Calculated properties

Crystal; Symmetry; Method; Result; expt.
BaSrCoN2; C2/m; Boltzmann equation in r²SCAN; "r2SCAN coherence fraction κC/(κP + κC) at room temperature 4.71 %; average frequency-normalised phonon broadening at room temperature at the r2SCAN level 2.8 %"; -
monoclinic indium disilicate (In2Si2O7); P21/c; Boltzmann equation in r²SCAN; "r2SCAN coherence fraction κC/(κP + κC) at room temperature 4.26 %; κph anisotropy ratio (max/min, 300 K, r2SCAN-BTE) 1.33; lowest principal lattice thermal conductivity at room temperature from the phonon Boltzmann equation with r2SCAN force constants 6.08 W/(m·K); average frequency-normalised phonon broadening at room temperature at the r2SCAN level 1.6 %; isotropic average of the lattice thermal conductivity tensor at room temperature (Boltzmann transport, r2SCAN meta-GGA) 6.82 W/(m·K)"; -
tetragonal ordered Cu3Ta0.5Nb0.5S4; P-4m2; Boltzmann equation in r²SCAN; "r2SCAN coherence fraction κC/(κP + κC) at room temperature 2.80 %; κph anisotropy ratio (max/min, 300 K, r2SCAN-BTE) 1.03; lowest principal lattice thermal conductivity at room temperature from the phonon Boltzmann equation with r2SCAN force constants 4.04 W/(m·K); average frequency-normalised phonon broadening at room temperature at the r2SCAN level 2.3 %; isotropic average of the lattice thermal conductivity tensor at room temperature (Boltzmann transport, r2SCAN meta-GGA) 4.07 W/(m·K)"; -
LaCrSe3; Pnma; Boltzmann equation in r²SCAN; "r2SCAN coherence fraction κC/(κP + κC) at room temperature 5.97 %; average frequency-normalised phonon broadening at room temperature at the r2SCAN level 1.0 %"; -
orthorhombic KHo2CuSe4; Cmcm; Boltzmann equation in r²SCAN; "r2SCAN coherence fraction κC/(κP + κC) at room temperature 7.09 %; κph anisotropy ratio (max/min, 300 K, r2SCAN-BTE) 1.90; lowest principal lattice thermal conductivity at room temperature from the phonon Boltzmann equation with r2SCAN force constants 1.51 W/(m·K); average frequency-normalised phonon broadening at room temperature at the r2SCAN level 2.3 %; isotropic average of the lattice thermal conductivity tensor at room temperature (Boltzmann transport, r2SCAN meta-GGA) 1.99 W/(m·K)"; -
hexagonal YGaO3; P63cm; Boltzmann equation in r²SCAN; "r2SCAN coherence fraction κC/(κP + κC) at room temperature 6.87 %; κph anisotropy ratio (max/min, 300 K, r2SCAN-BTE) 1.55; lowest principal lattice thermal conductivity at room temperature from the phonon Boltzmann equation with r2SCAN force constants 9.46 W/(m·K); average frequency-normalised phonon broadening at room temperature at the r2SCAN level 2.8 %; isotropic average of the lattice thermal conductivity tensor at room temperature (Boltzmann transport, r2SCAN meta-GGA) 11.20 W/(m·K)"; -
tetragonal Ba3Zr2O7; I4/mmm; Boltzmann equation in r²SCAN; "r2SCAN coherence fraction κC/(κP + κC) at room temperature 14.1 %; κph anisotropy ratio (max/min, 300 K, r2SCAN-BTE) 1.89; lowest principal lattice thermal conductivity at room temperature from the phonon Boltzmann equation with r2SCAN force constants 1.97 W/(m·K); average frequency-normalised phonon broadening at room temperature at the r2SCAN level 4.4 %; isotropic average of the lattice thermal conductivity tensor at room temperature (Boltzmann transport, r2SCAN meta-GGA) 3.13 W/(m·K)"; -
Ag2ZnSiS4; Pc; Boltzmann equation in r²SCAN; "r2SCAN coherence fraction κC/(κP + κC) at room temperature 20.97 %; κph anisotropy ratio (max/min, 300 K, r2SCAN-BTE) 1.10; lowest principal lattice thermal conductivity at room temperature from the phonon Boltzmann equation with r2SCAN force constants 0.59 W/(m·K); average frequency-normalised phonon broadening at room temperature at the r2SCAN level 4.2 %; isotropic average of the lattice thermal conductivity tensor at room temperature (Boltzmann transport, r2SCAN meta-GGA) 0.61 W/(m·K)"; -
Ag2InGaS4; I-4; Boltzmann equation in r²SCAN; "r2SCAN coherence fraction κC/(κP + κC) at room temperature 12.97 %; κph anisotropy ratio (max/min, 300 K, r2SCAN-BTE) 1.15; lowest principal lattice thermal conductivity at room temperature from the phonon Boltzmann equation with r2SCAN force constants 0.73 W/(m·K); average frequency-normalised phonon broadening at room temperature at the r2SCAN level 3.6 %; isotropic average of the lattice thermal conductivity tensor at room temperature (Boltzmann transport, r2SCAN meta-GGA) 0.81 W/(m·K)"; -
magnesium metasilicate post-perovskite; -; Boltzmann equation in r²SCAN; "r2SCAN coherence fraction κC/(κP + κC) at room temperature 4.05 %; κph anisotropy ratio (max/min, 300 K, r2SCAN-BTE) 2.56; lowest principal lattice thermal conductivity at room temperature from the phonon Boltzmann equation with r2SCAN force constants 9.96 W/(m·K); average frequency-normalised phonon broadening at room temperature at the r2SCAN level 1.7 %; isotropic average of the lattice thermal conductivity tensor at room temperature (Boltzmann transport, r2SCAN meta-GGA) 17.10 W/(m·K)"; MgSiO3 (enstatite, Pbca): thermal conductivity 4.34 W/(m K) (293 K)
hexagonal Ba3Ir(CN)3; P63/m; Boltzmann equation in r²SCAN; "r2SCAN coherence fraction κC/(κP + κC) at room temperature 8.21 %; κph anisotropy ratio (max/min, 300 K, r2SCAN-BTE) 1.85; lowest principal lattice thermal conductivity at room temperature from the phonon Boltzmann equation with r2SCAN force constants 1.54 W/(m·K); average frequency-normalised phonon broadening at room temperature at the r2SCAN level 3.6 %; isotropic average of the lattice thermal conductivity tensor at room temperature (Boltzmann transport, r2SCAN meta-GGA) 1.98 W/(m·K)"; -
orthorhombic SrLu2S4; Pnma; Boltzmann equation in r²SCAN; "r2SCAN coherence fraction κC/(κP + κC) at room temperature 6.19 %; κph anisotropy ratio (max/min, 300 K, r2SCAN-BTE) 2.36; lowest principal lattice thermal conductivity at room temperature from the phonon Boltzmann equation with r2SCAN force constants 1.91 W/(m·K); average frequency-normalised phonon broadening at room temperature at the r2SCAN level 1.8 %; isotropic average of the lattice thermal conductivity tensor at room temperature (Boltzmann transport, r2SCAN meta-GGA) 2.95 W/(m·K)"; -
ZnAlSbTe; R3m; Boltzmann equation in r²SCAN; "r2SCAN coherence fraction κC/(κP + κC) at room temperature 0.26 %; κph anisotropy ratio (max/min, 300 K, r2SCAN-BTE) 1.11; lowest principal lattice thermal conductivity at room temperature from the phonon Boltzmann equation with r2SCAN force constants 14.43 W/(m·K); average frequency-normalised phonon broadening at room temperature at the r2SCAN level 0.7 %; isotropic average of the lattice thermal conductivity tensor at room temperature (Boltzmann transport, r2SCAN meta-GGA) 15.51 W/(m·K)"; -
Mg2OSe; Pmmn; Boltzmann equation in r²SCAN; "r2SCAN coherence fraction κC/(κP + κC) at room temperature 4.49 %; κph anisotropy ratio (max/min, 300 K, r2SCAN-BTE) 1.98; lowest principal lattice thermal conductivity at room temperature from the phonon Boltzmann equation with r2SCAN force constants 5.61 W/(m·K); average frequency-normalised phonon broadening at room temperature at the r2SCAN level 2.0 %; isotropic average of the lattice thermal conductivity tensor at room temperature (Boltzmann transport, r2SCAN meta-GGA) 7.73 W/(m·K)"; -
tetragonal magnesium bismuthate (Bi2MgO6); P42/mnm; Boltzmann equation in r²SCAN; "r2SCAN coherence fraction κC/(κP + κC) at room temperature 1.83 %; κph anisotropy ratio (max/min, 300 K, r2SCAN-BTE) 1.04; lowest principal lattice thermal conductivity at room temperature from the phonon Boltzmann equation with r2SCAN force constants 13.26 W/(m·K); average frequency-normalised phonon broadening at room temperature at the r2SCAN level 1.2 %; isotropic average of the lattice thermal conductivity tensor at room temperature (Boltzmann transport, r2SCAN meta-GGA) 13.44 W/(m·K)"; -
Cu2SiS3; Cmc21; Boltzmann equation in r²SCAN; "r2SCAN coherence fraction κC/(κP + κC) at room temperature 1.90 %; κph anisotropy ratio (max/min, 300 K, r2SCAN-BTE) 1.12; lowest principal lattice thermal conductivity at room temperature from the phonon Boltzmann equation with r2SCAN force constants 5.76 W/(m·K); average frequency-normalised phonon broadening at room temperature at the r2SCAN level 3.0 %; isotropic average of the lattice thermal conductivity tensor at room temperature (Boltzmann transport, r2SCAN meta-GGA) 6.01 W/(m·K)"; thermal conductivity 2.3 W/(m K) (high-temperature allotrope, polycrystal, 298 K)